Simulation summary

formula, space group, system, method, result
AlInO3, R3c, (11-20) plane strained biaxially by +4.5%, PBE+D3, "energy relative to the unstrained cell 36.26 meV/atom; mean in-plane stress, positive in tension 11.67 GPa"
In3Al, P-6m2, -, LDA, calculated band gap 0.0 eV